DFT results

At the transition-state theory on rev-vdW-DF2//r2SCAN+rVV10 level, the reaction O-H* + Hf(NMe2)4 → O-Hf(NMe2)3* + HNMe2 (Hf(NMe2)4 = tetrakis(dimethylamido)hafnium) at a full inhibitor layer of CF3COOH (bound by CF3COOH + OH* → C2O2F3* + H2O; 3.4 per nm²) on OH-terminated amorphous SiO2 (4.1 OH nm⁻²) (1.45 nm² periodic slab, gas held at 10 Pa) (remark: not checked against measurements; from a constrained structure, not a true saddle; one patch of a glass that a learned potential made; the slab has a lower form; with estimated vibrations) shows a log10 of the rate constant of the reaction from the adsorbed state in s⁻¹ (250 °C) of 6.2. According to transition-state theory on rev-vdW-DF2//r2SCAN+rVV10, the reaction [C4H9S]* + AlMe3 → Me* + [C4H9S]AlMe2 (AlMe3 = trimethylaluminium) at a full inhibitor layer of butanethiol (bound by BuSH → C4H9S* + ½ H2; 6.1 per nm²), less one molecule per cell, on clean Cu(111) surface (1.48 nm² periodic slab, gas held at 10 Pa) (remark: not checked against measurements; with estimated vibrations) has a log10 of the rate constant of the reaction from the adsorbed state in s⁻¹ (250 °C) of 1.1. According to transition-state theory on rev-vdW-DF2//r2SCAN+rVV10, the reaction Mo(CO)6 → Mo(CO)5* + CO* at a full inhibitor layer of octylphosphonic acid (bound by OctPO3H2 → PC8H18O3* + ½ H2; 5.4 per nm²) on bare W(110) (1.48 nm² cell, gas at 10 Pa) (remark: not checked against measurements; from a constrained structure, not a true saddle; the inhibitors move aside, over an unknown barrier; with estimated vibrations) has a log10 of the rate constant of the reaction from the adsorbed state in s⁻¹ (250 °C) of -78.7. According to transition-state theory on rev-vdW-DF2//r2SCAN+rVV10, the reaction O-H* + Mo(MeCp)(CO)2(NO) → O-Mo(CO)2(NO)* + MeCpH (Mo(MeCp)(CO)2(NO) = dicarbonyl(methylcyclopentadienyl)(nitrosyl)molybdenum) at a full inhibitor layer of acetic acid (bound by AcOH + OH* → C2H3O2* + H2O; 5.4 per nm²) on OH-terminated amorphous Al2O3 (7.2 OH nm⁻²) (1.11 nm² periodic slab, gas held at 10 Pa) (remark: not checked against measurements; one patch of a glass that a learned potential made; the reference layer relaxed to a lower form; the slab has a lower form; with estimated vibrations) has a log10 of the rate constant of the reaction from the adsorbed state in s⁻¹ (250 °C) of -17.0. According to transition-state theory on ωB97M-V//r2SCAN+rVV10, the reaction O-H* + HfCp2Cl2 → O-Hf(C5H5)Cl2* + CpH (HfCp2Cl2 = dichlorobis(cyclopentadienyl)hafnium) on β-Si3N4(0001) slab carrying 6.0 OH and 6.0 NH surface groups per nm² (1.50 nm² periodic slab, gas held at 10 Pa) (remark: r2SCAN+rVV10 missed its lab check on sticking probabilities; the slab has a lower form; with estimated vibrations) has a log10 of the rate constant of the reaction from the adsorbed state in s⁻¹ (250 °C) of -4.4. According to transition-state theory on optB88-vdW//r2SCAN+rVV10, the reaction SiMe3(NEt2) → C7H18NSi* + H* (by C-H scission, with the H going to the surface's N; SiMe3(NEt2) = (diethylamino)trimethylsilane) on bare TiN(100) (1.16 nm² cell, gas at 10 Pa) (remark: r2SCAN+rVV10 missed its lab check on sticking probabilities; with estimated vibrations) has a log10 of the rate constant of the reaction from the adsorbed state in s⁻¹ (250 °C) of 1.2. According to transition-state theory on optB88-vdW//r2SCAN+rVV10, the reaction O-H* + Ru(tmm)(CO)3 → O-Ru(CO)3(tmm·H)* (Ru(tmm)(CO)3 = tricarbonyl(trimethylenemethane)ruthenium) at a full inhibitor layer of aniline (bound by aniline + OH* → C6H6N* + H2O; 4.2 per nm²) on OH-terminated amorphous HfO2 (6.7 OH nm⁻²) (1.19 nm² periodic slab, gas held at 10 Pa) (remark: not checked against measurements; from a constrained structure, not a true saddle; one patch of a glass that a learned potential made; with estimated vibrations) has a log10 of the rate constant of the reaction from the adsorbed state in s⁻¹ (250 °C) of -30.6. At the transition-state theory on optB88-vdW//r2SCAN+rVV10 level, the reaction O-H* + Zr(NMe2)4 → O-Zr(NMe2)3* + HNMe2 (Zr(NMe2)4 = tetrakis(dimethylamido)zirconium) at a full inhibitor layer of bis(dimethylamino)dimethylsilane (bound by SiMe2(NMe2)2 + H* → SiC4H12N* + C2H7N; 2.3 per nm²) on hydroxylated monoclinic ZrO2(-111), with 4.5 bridging OH per nm² (1.33 nm² cell, gas at 10 Pa) (remark: not checked against measurements; from a constrained structure, not a true saddle; the reference layer relaxed to a lower form; with estimated vibrations) shows a log10 of the rate constant of the reaction from the adsorbed state in s⁻¹ (250 °C) of -43.9. According to transition-state theory on optB88-vdW//r2SCAN+rVV10, the reaction [C6H5N]H* + CoCp2 → [C6H5N]Co(C5H5)* + CpH (CoCp2 = bis(cyclopentadienyl)cobalt) at a full inhibitor layer of aniline (bound by aniline → C6H6N* + ½ H2; 2.0 per nm²), less one molecule per cell, on bare Co(0001) (1.47 nm² cell, gas at 10 Pa) (remark: not checked against measurements; a structure isn't fully relaxed; from a constrained structure, not a true saddle; with estimated vibrations) has a log10 of the rate constant of the reaction from the adsorbed state in s⁻¹ (250 °C) of -15.4. According to transition-state theory on rev-vdW-DF2//r2SCAN+rVV10, the reaction RuCp2 → C10H9Ru* + H* (by C-H scission; RuCp2 = bis(cyclopentadienyl)ruthenium) at a full inhibitor layer of butanethiol (bound by BuSH → C4H9S* + ½ H2; 5.7 per nm²) on bare Ru(0001) (1.57 nm² cell, gas at 10 Pa) (remark: not checked against measurements; from a constrained structure, not a true saddle; with estimated vibrations) has a log10 of the rate constant of the reaction from the adsorbed state in s⁻¹ (250 °C) of -48.2. At the transition-state theory on rev-vdW-DF2//r2SCAN+rVV10 level, the reaction HfCp2Me2 → Hf(C5H5)2Me* + Me* (opening one of the surface's Si-Si bonds; HfCp2Me2 = bis(cyclopentadienyl)dimethylhafnium) on Si(100)-2×1:H, with a single H on every dimer atom (1.18 nm² periodic slab, gas held at 10 Pa) (remark: this method missed its lab check on sticking probabilities; a lower path may exist; with estimated vibrations) shows a log10 of the rate constant of the reaction from the adsorbed state in s⁻¹ (250 °C) of -8.4.